DFT results

When AgHfZr in No. 123 is calculated with MS-B86bl, the calculated bandgap energy is 0.0 eV.
We ran PET-OMat-S (machine-learned potential) on the (11-20) surface of CoRh4 in No. 166 (4.0-Å-thick slab) and found that its surface energy per unit area is 2.3 J m⁻².
When the (110) surface of MnP-type tungsten phosphide (7.0-Å-thick slab) is calculated with r2SCAN meta-GGA, the surface energy per unit area is 2.3 J m⁻².
When the (110) surface of yttrium hexaboride in No. 221 (14.4-Å-thick slab) is calculated with r2SCAN meta-GGA, the electron work function is 5.2 eV. In experiments on YB6 (Pm-3m), the work function is 2.2 eV (apparent (Richardson) work function, thermionic emission).
We ran PET-OMat-S (machine-learned potential) on a two-dimensional crystal of CrS5SeTa2 in No. 8 (layer number N = 1) (remark: doubtful: it includes the strain energy of another functional's geometry) and found that its enthalpy of formation is -0.9 eV/atom.
We ran HSE12 on the (110) surface of SnPo in F-43m (5.1 Å film) (remark: doubtful: this k-mesh is coarse for a metal) and found that its ionization energy is 5.0 eV.
We ran BEEF-vdW on a neutral vacancy on the cadmium sublattice (next to 4 Se) in Cd2SSe4Zn3 in No. 160 (pure-element reservoirs, 30-atom supercell) (remark: doubtful: it includes the strain energy of another functional's geometry) and found that its formation energy E_f is 2.4 eV.
We ran r2SCAN meta-GGA on the (110) surface of MgAgAs-type LuPtSb (11.4-Å-thick slab) and found that its calculated bandgap energy is 0.0 eV.
When a neutral antimony self-interstitial in Ba6RhSb2 in No. 157 (pure-element reservoirs, 27-atom supercell) is calculated with DFT (PBEsol), the formation energy E_f is -2.2 eV.
We ran TM on silicon replacing tin (11-fold site) in Rh3Sc2Sn2 in No. 160 (1/8 substitution) (remark: doubtful: it includes the strain energy of another functional's geometry) and found that its ΔE_sub is 0.4 eV.
When AlY2 in No. 62 is calculated with r2SCAN meta-GGA (remark: doubtful: it includes the strain energy of another functional's geometry), the enthalpy of formation is -0.4 eV/atom.
When Co2MnSn3 in No. 65 is calculated with DFT (PBEsol), the mean density of states in a window of roughly ±0.4 eV centred on E_F is 0.708 states/eV per atom, the spin polarization P close to the Fermi level is -24.04 % and the maximum spin magnetic moment on a single atom is 2.570 μB.
We ran r2SCAN meta-GGA on the (001) surface of SrRuPb2O6 in P21/c (8.3 Å film) and found that its mean density of states in a window of roughly ±0.2 eV centred on E_F is 0.294 states/eV per atom, its spin polarization P close to the Fermi level is -10.16 % and its maximum spin magnetic moment on a single atom is 0.740 μB.
We ran MS1 on BiMnSe3 in P21/m and found that its magnetization M is 0.7 μ_B/atom.
When zincblende cadmium selenide in No. 216 is calculated with r2SCAN+rVV10 (remark: doubtful: it includes the strain energy of another functional's geometry), the enthalpy of formation is -0.7 eV/atom. When CdSe (P63mc) is measured, the formation enthalpy is -145.62 kJ/mol.
We ran HSE06 hybrid DFT on a neutral magnesium-on-platinum antisite defect (site 5 of 5) in Mg3Pt12Sc in No. 123 (pure-element reservoirs, 32-atom supercell) (remark: doubtful: it includes the strain energy of another functional's geometry) and found that its formation energy E_f is -1.2 eV.
When a neutral vacancy on the tungsten sublattice in Mn2SiW in No. 123 (cell size N_atoms = 32) is calculated with DFT (PBEsol), the maximum spin magnetic moment on a single atom is 0.657 μB.
We ran SevenNet-0 (machine-learned potential) on As2Ga2In3Sb3 in No. 119 and found that its shear modulus (VRH average) is 15.31 GPa, its E_Hill is 40.76 GPa, its C11 is 57.99 GPa, its C12 is 27.54 GPa, its C13 is 33.09 GPa and its C33 is 58.69 GPa.
When Cu4Si in No. 87 is calculated with PET-OMAD-S (machine-learned potential), the compression modulus is 148 GPa.
When arsenic replacing oxygen in beryllia in No. 136 (1/16 substitution) is calculated with r2SCAN meta-GGA, the calculated width of the largest electronic gap close to E_F is 3.458 eV and the calculated E_gap (HOMO-LUMO) is 1.015 eV. Experiment gives undoped BeO (adamantine) a band gap of 10.5 eV (300 K).
When Nb substituting for Ti in TiV2MoO6 in R3 (1 in 4) is calculated with N12 (remark: doubtful), the total spin magnetic moment of the cell is 8.999 μB and the maximum spin magnetic moment on a single atom is 1.533 μB.
We ran MACE-MPA-0 (machine-learned potential) on a neutral selenium self-interstitial in Ge3Se2Sn3Te4 in No. 1 (pure-element reservoirs, 24-atom supercell) (remark: doubtful: it includes the strain energy of another functional's geometry) and found that its formation energy E_f is 1.4 eV.
When a sheet of Hf6Zr2Ti2Se19Cl is calculated with DFT (PBEsol), the mean density of states in a window of roughly ±0.4 eV centred on E_F is 0.281 states/eV per atom.
When nitrogen replacing carbon in CPSn2Ti4 in No. 164 (1/4 substitution) is calculated with r2SCAN meta-GGA, the a-axis length is 3.278 Å, the c is 14.02 Å, the average bond length at the dopant site (6 nearest neighbors) is 2.165 Å and the change in average atomic volume is -0.429 %.
We ran HSE06 hybrid DFT on the (0001) surface of Sn2Ta in No. 180 (9.8-Å-thick slab) and found that its calculated bandgap energy is 0.0 eV.
We ran LAK on the (010) surface of Pb4Se4SnTe in No. 8 (8.7-Å-thick slab) and found that its electron affinity is 3.4 eV.
When the (100) surface of Au3O2Rb5 in No. 55 (7.3-Å-thick slab) is calculated with AM05, the ionization energy is 2.4 eV.
We ran DFT (PBEsol) on CuNi2Au3Ag3In6 in R3 and found that its mean density of states in a window of roughly ±0.4 eV centred on E_F is 0.405 states/eV per atom and its mixing enthalpy with respect to P3m1 NiAuAgIn2 and P3m1 CuAuAgIn2 is -2.485 meV/atom.
When rhenium replacing silicon in β-molybdenum disilicide (1/18 substitution) is calculated with r2SCAN meta-GGA, the calculated E_gap (HOMO-LUMO) is 0.000 eV.
When Sn substituting for Pb (site 2 of 2) in PbTiO3 in C2/c (1 in 8) is calculated with DFT (PBEsol), the a-axis length is 11.32 Å, the cell parameter along the b axis is 10.29 Å, the c is 6.019 Å, the average bond length at the dopant site (4 nearest neighbors) is 2.240 Å and the change in average atomic volume is -0.747 %.
When lead replacing antimony in LaNiSb in No. 194 (1/8 substitution) is calculated with mBEEF, the mean density of states in a window of roughly ±0.4 eV centred on E_F is 0.526 states/eV per atom.
We ran r2SCAN+rVV10 on the (010) surface of CoGe4Pt2 in No. 12 (8.3-Å-thick slab) and found that its electron work function is 4.6 eV.